Calculated properties

Within r²SCAN, o-Fe7C3 (No. 62) is found to have an electrons per atom (filled shells, Fe 3d) of 6.7, a band centre from the Fermi level (filled shells, Fe 3d) of -2.95 eV, an electrons per atom (filled shells, C 2p) of 3.5 and a band centre from the Fermi level (filled shells, C 2p) of -5.80 eV.
TiOCl3 (No. 4) was studied in HSE06, where its calculated band gap equals 3.7 eV.
C13H16N6O (P-1) was studied in r2SCAN+rVV10, where its electron density of states mass equals 6.5 m_e, its effective density of conduction states at 300 K equals 4.2e+20 per cm³, its distance to the next conduction band equals 0.00 eV, its hole mass equals 3.9 m_e, its hole density of states mass equals 3.8 m_e and its effective density of valence states at 300 K equals 1.9e+20 per cm³.
Within HSE06, LaSnSe (No. 139) is found to have a calculated band gap of 0.0 eV.
Within r2SCAN+rVV10, Na2TlSbCl6 (No. 146) is found to have a distance to the next valence band of 0.79 eV.
Y2NpPuO8 (No. 2) was studied in r2SCAN+U, where its magnetisation equals 0.38 T.
Within r²SCAN, InTa3(PO4)6 (No. 7) is found to have a calculated least direct gap with spin-orbit coupling of 4.27 eV.
Within r²SCAN, La2Pt4GeSb3 (No. 115) is found to have a volume of 22 Å³/atom.
Within r²SCAN, Y2Pd4Pt2B (I4/mmm) is found to have an absorption of a small sphere in water (400 to 700 nm) of 13 μm²/μm³ and an absorption of a small sphere in water (700 to 1350 nm) of 5.3 μm²/μm³.
dilithium 4,4'-biphenyldicarboxylate (C14H8Li2O4) was studied in r2SCAN+rVV10, where its shear modulus equals 11.4 GPa, its Young's modulus equals 30.7 GPa, its Poisson ratio equals 0.35, its density equals 1.62 g/cm³, its hydrostatic bulk modulus equals 18.0 GPa and its universal anisotropy index equals 12.
Within r²SCAN, Pa2AsON (P3m1) is found to have a quadrupole coupling size (O) of 0.152 MHz, a highest NQR line (O) of 0.046 MHz, a field gradient Vzz (N) of -0.80 ×10²¹ V/m², a field gradient's asymmetry (N) of 0.00, a quadrupole coupling size (N) of 0.396 MHz and a highest NQR line (N) of 0.297 MHz.
Within r2SCAN shifted to the HSE06 gap, YPuS3 (No. 62) is found to have a refractive index at 589 nm (along a) of 2.31, a refractive index at 589 nm (along b) of 2.68 and a refractive index at 589 nm (along c) of 2.80.
Within r²SCAN, ScZrPd2 (No. 123) is found to have a mean Bader basin volume (Sc) of 11.0 Å³, a mean Bader basin volume (Zr) of 14.5 Å³ and a mean Bader basin volume (Pd) of 23.8 Å³.
The 121Sb Mössbauer spectrum of BaSrSb2 (P-62m) was studied in r2SCAN+rVV10, where its mean isomer shift against InSb equals 0.52 mm/s.
Within r²SCAN, ThCo3 (No. 166) is found to have an electrons per atom (filled shells, Th 6d) of 3.2, a band centre from the Fermi level (filled shells, Th 6d) of -2.90 eV, an electrons per atom (filled shells, Th 5f) of 0.7, a band centre from the Fermi level (filled shells, Th 5f) of -1.78 eV, an electrons per atom (filled shells, Co 3d) of 7.8 and a band centre from the Fermi level (filled shells, Co 3d) of -2.25 eV.
Sr2InRhO5 (No. 36) was studied in r²SCAN, where its mean Bader charge (Sr) equals 1.59 e, its mean Bader charge (In) equals 1.82 e, its mean Bader charge (Rh) equals 1.22 e and its mean Bader charge (O) equals -1.24 e.
Li2CuSb (No. 216) was studied in r²SCAN, where its mean Bader charge (Li) equals 0.86 e, its mean Bader charge (Cu) equals -0.34 e and its mean Bader charge (Sb) equals -1.39 e.
La6Ag5Ga (Immm) was studied in r²SCAN, where its nearest neighbours (La–Ga) equals 3.26 Å and its nearest neighbours (La–Ag) equals 3.28 Å.
Sr9Cr5O18 (No. 36) was studied in r2SCAN+U, where its energy above hull equals 0.0 meV/atom and its density equals 5.06 g/cm³.
Within r²SCAN, Zr4AuGeC2 (P-6m2) is found to have a reflectance (450 nm) of 47 %, a reflectance (550 nm) of 52 %, a reflectance (633 nm) of 41 % and a reflectance (650 nm) of 41 %.
Mg3(AsO4)2 (I-4) was studied in r²SCAN, where its distance to the next valence band equals 0.00 eV.
TlAc2CoO6 (No. 99) was studied in r2SCAN+U, where its net moment equals 0.0 μB/atom.
ZrNiZn2 (No. 63) was studied in r²SCAN, where its plasma frequency equals 3.98 eV, its rms Fermi velocity equals 3.95 ×10⁵ m/s, its resistivity times mean free path equals 13.1 ×10⁻¹⁶ Ω m², its lowest plasma frequency equals 3.80 eV, its highest plasma frequency equals 4.26 eV and its resistivity times mean free path along best axis equals 12.1 ×10⁻¹⁶ Ω m².
Within r²SCAN, Ti4ZnIn3 (P4/mmm) is found to have a net moment of 0.0 μB/atom.
Na3SmTb2S6 (No. 12) was studied in r²SCAN, where its energy of formation equals -2.1 eV/atom.
Within r2SCAN+rVV10, Ba6As2NSe (No. 14) is found to have a mean Bader basin volume (Ba) of 32.2 Å³, a mean Bader basin volume (As) of 48.5 Å³, a mean Bader basin volume (N) of 20.9 Å³ and a mean Bader basin volume (Se) of 39.9 Å³.
Within r2SCAN shifted to the HSE06 gap, Gd3CuSnS7 (No. 173) is found to have a refractive index at long wavelengths of 2.61, an electronic permittivity of 6.82, a refractive index at 589 nm of 2.80, a birefringence at long wavelengths of 0.034, a birefringence at 589 nm of 0.056 and an onset of direct absorption at 1 per μm of 2.76 eV.
CsMnCl3·2H2O (No. 54) was studied in r2SCAN+U, where its nearest neighbours (O–H) equals 0.98 Å, its nearest neighbours (H–Cl) equals 2.19 Å, its nearest neighbours (Mn–O) equals 2.20 Å, its nearest neighbours (Mn–Cl) equals 2.55 Å and its nearest neighbours (Cs–Cl) equals 3.52 Å.
Ba2MnScO6 (No. 225) was studied in r2SCAN+U, where its net moment equals 0.4 μB/atom.
Measurements on TlMnCl3 (phase not stated) find a density of 4.74 g/cm³ (297 K, immersion in n-dodecane). Within r2SCAN+U+rVV10, cubic perovskite TlMnCl3 (Pm-3m) is found to have an energy above hull of 16 meV/atom, a density of 4.89 g/cm³ and a formation energy with spin-orbit coupling of -1.425 eV/atom.
Within r²SCAN, Tl3CuF6 (R-3m) is found to have a mean electron mass of 8.60 m_e.
Au6InAl (C2/m) was studied in r²SCAN, where its states at the Fermi level equals 0.32 per eV per atom.